PBEsol gives the Ca-Ag-In compound Ca2AgIn (Fm-3m) a lowest zone-center optical phonon frequency (negative if imaginary) of 56.38 cm^-1, a dimensionless electron–phonon coupling λ_el-ph of 0.436 and a mean free path l_e of conduction electrons at 300 K of 6.642 nm. MACE-MPA-0 (machine-learned potential) gives Ba2MnTeO6 (Fm-3m) (under biaxial strain of -0.75% in the (001) plane) (remark: not the ground state) a lowest zone-center optical phonon frequency (negative if imaginary) of 96.99 cm^-1. PET-OMAD-S (machine-learned potential) predicts that fluorite-type AuIn2 has a lowest zone-center optical phonon frequency (negative if imaginary) of 115.2 cm^-1. PET-OMat-S (machine-learned potential) predicts that MgGeN2 (R3m) has a lowest zone-center optical phonon frequency (negative if imaginary) of 145.6 cm^-1, a direction-averaged lattice contribution to the thermal conductivity at 300 K of 43.55 W/(m·K), a lattice thermal conductivity κ_⊥ (normal to c) at 300 K of 47.17 W/(m·K), a phonon thermal conductivity along the c-axis at 300 K of 36.30 W/(m·K) and an isotropic average of the lattice thermal conductivity tensor at 300 K in the absence of isotopic disorder of 48.75 W/(m·K). r2SCAN predicts that the rubidium silver bromide RbAgBr2 (R-3m) has a lowest zone-center optical phonon frequency (negative if imaginary) of 53.42 cm^-1, a one-third of the trace of the high-frequency dielectric tensor of 3.376, a long-wavelength refractive index n_∞ averaged over polarisation directions of 1.837 and a n_e − n_o of -0.084. LDA predicts that the lithium zirconium iodide Li2ZrI6 (R-3) has a lowest zone-center optical phonon frequency (negative if imaginary) of 54.25 cm^-1. HSE06 predicts that the Zr-Hf-Ru compound Zr4HfRu (P4/mmm) has a lowest zone-center optical phonon frequency (negative if imaginary) of 66.76 cm^-1. PET-MAD-S 1.6 (machine-learned potential) predicts that dhcp Cu has a lowest zone-center optical phonon frequency (negative if imaginary) of 73.81 cm^-1. r2SCAN gives the zirconium vanadium boride Zr2VB4 (Immm) (under biaxial strain of -1.2% in the (001) plane) a lowest zone-center optical phonon frequency (negative if imaginary) of 177.6 cm^-1. r2SCAN predicts that Ga5AlSb5As (P3m1) has a lowest zone-center optical phonon frequency (negative if imaginary) of 30.80 cm^-1, a direction-averaged lattice contribution to the thermal conductivity at 300 K of 22.73 W/(m·K), a lattice thermal conductivity κ_⊥ (normal to c) at 300 K of 26.49 W/(m·K) and an isotropic average of the lattice thermal conductivity tensor at 300 K in the absence of isotopic disorder of 23.18 W/(m·K). r²SCAN+D3(BJ) gives Mo3S4SeTe (Cm) (6 GPa) a lowest zone-center optical phonon frequency (negative if imaginary) of 101.7 cm^-1. PET-MAD-S 1.6 (machine-learned potential) predicts that the Ti-Al compound TiAl2 (P6222) has a lowest zone-center optical phonon frequency (negative if imaginary) of -90.01 cm^-1. Experimentally, InP (F-43m) has a thermal conductivity of 68 W/(m K) (300 K, n-type). Experimentally, InP (phase not stated) has a thermal conductivity of 0.68 W/(cm K) (polycrystal, 298 K, n-type, n = 6.3e16 cm-3 at 77 K). Experimentally, unstrained InP (cubic, F-43m) has a thermal conductivity of 70 W/(m K). PET-MAD-S 1.6 (machine-learned potential) gives wurtzite InP ([1-100] axis strained uniaxially by +0.75%) a lowest zone-center optical phonon frequency (negative if imaginary) of 53.95 cm^-1, a direction-averaged lattice contribution to the thermal conductivity at 300 K of 65.18 W/(m·K), a lattice thermal conductivity κ_⊥ (normal to c) at 300 K of 65.75 W/(m·K), a phonon thermal conductivity along the c-axis at 300 K of 64.05 W/(m·K) and an isotropic average of the lattice thermal conductivity tensor at 300 K in the absence of isotopic disorder of 65.64 W/(m·K). PBEsol predicts that ordered Sc0.5Al0.5N (Pmc21) ([010] axis strained uniaxially by +1.5%) has a lowest zone-center optical phonon frequency (negative if imaginary) of 116.3 cm^-1, a direction-averaged lattice contribution to the thermal conductivity at 300 K of 22.63 W/(m·K) and an isotropic average of the lattice thermal conductivity tensor at 300 K in the absence of isotopic disorder of 22.63 W/(m·K). PBEsol gives the Ta-Pt compound Ta5Pt (C2/m) (under biaxial strain of +1.5% in the (100) plane) a lowest zone-center optical phonon frequency (negative if imaginary) of 98.72 cm^-1. PET-OMat-S+D3(BJ) (machine-learned potential) gives the zinc indium bismuth telluride ZnIn3BiTe4 (P1) a lowest zone-center optical phonon frequency (negative if imaginary) of 42.93 cm^-1. rVV10 predicts that the scandium carbide Sc2C (P-3m1) has a lowest zone-center optical phonon frequency (negative if imaginary) of 196.2 cm^-1. EAM (force field) predicts that the Pd-Al compound Pd3Al (P63/mmc) has a lowest zone-center optical phonon frequency (negative if imaginary) of 72.14 cm^-1. rVV10 predicts that ordered MoSSe0.5Te0.5 (Cm) (under biaxial strain of +1% in the (100) plane) has a lowest zone-center optical phonon frequency (negative if imaginary) of 100.6 cm^-1. HSE06 predicts that MgPb5SSe5 (P2/m) (under biaxial strain of +3% in the (001) plane) has a lowest zone-center optical phonon frequency (negative if imaginary) of -27.21 cm^-1. HSE06+D3 predicts that HBr phase III (Cmc21) (at 1.5 GPa) has a lowest zone-center optical phonon frequency (negative if imaginary) of 51.10 cm^-1. r2SCAN predicts that Rb2PdF3I (Amm2) has a lowest zone-center optical phonon frequency (negative if imaginary) of 38.05 cm^-1. r2SCAN predicts that ordered Rh2Ga0.5Al0.5Sn (Pmmm) (constrained to the Co4GaAlSn2 lattice) has a lowest zone-center optical phonon frequency (negative if imaginary) of 39.43 cm^-1. HSE06+D3 gives Sb2Se2Te (R-3m) a lowest zone-center optical phonon frequency (negative if imaginary) of 45.56 cm^-1.